{"formula": "CaHF", "sg": "Pnma", "case": "gap: HSE06, wavelength: 589, thickness: 500", "xc": "r2SCAN+rVV10 with independent particles and HSE06's gap", "difference in optical absorption threshold between polarizations [eV]": 0.27, "α at λ = 589 nm [per μm]": 0.00, "electronic contribution to the relative permittivity at the independent-particle level": 2.90, "V_d": 33.7}
{"formula": "ordered LiCd₀.₇₅Zn₀.₂₅P", "sg": "I4̄2m", "case": "gap: HSE06, wavelength: 1550, thickness: 500", "xc": "r2SCAN with independent particles and HSE06's gap", "difference in optical absorption threshold between polarizations [eV]": 0.04, "α at λ = 1550 nm [per μm]": 0.00, "photovoltaic efficiency limit for an absorber thickness of 500 nm [%]": 27.9, "electronic contribution to the relative permittivity at the independent-particle level": 8.76}
{"formula": "SrGe₂S₅", "sg": "Fd3̄m", "xc": "r2SCAN+rVV10 with independent particles and HSE06's gap", "difference in optical absorption threshold between polarizations [eV]": 0.00, "α at λ = 589 nm [per μm]": 0.00}
{"formula": "SbSBr", "sg": "Pnma", "xc": "r2SCAN+D4 with independent particles and HSE06's gap", "difference in optical absorption threshold between polarizations [eV]": 0.24}
{"formula": "TiMgCl₆", "sg": "R3", "case": "gap: G0W0, wavelength: 238, thickness: 500", "xc": "r2SCAN+rVV10 with independent particles and G0W0's gap", "difference in optical absorption threshold between polarizations [eV]": 0.09, "α at λ = 238 nm [per μm]": 58.69, "photovoltaic efficiency limit for an absorber thickness of 500 nm [%]": 0.0, "electronic contribution to the relative permittivity at the independent-particle level": 3.59, "V_d": 21.2}
{"formula": "PbBrCl₃", "sg": "P1̄", "case": "gap: HSE06, wavelength: 589, thickness: 500", "xc": "r2SCAN+rVV10 with independent particles and HSE06's gap", "difference in optical absorption threshold between polarizations [eV]": 0.36, "α at λ = 589 nm [per μm]": 0.00, "photovoltaic efficiency limit for an absorber thickness of 500 nm [%]": 1.4, "electronic contribution to the relative permittivity at the independent-particle level": 4.63, "V_d": 15.3}
{"formula": "SiClF₂", "sg": "P1̄", "case": "gap: HSE06, wavelength: 589, thickness: 500", "xc": "r2SCAN with independent particles and HSE06's gap", "difference in optical absorption threshold between polarizations [eV]": 3.34, "α at λ = 589 nm [per μm]": 0.00, "photovoltaic efficiency limit for an absorber thickness of 500 nm [%]": 5.7, "electronic contribution to the relative permittivity at the independent-particle level": 2.54, "V_d": 7.0}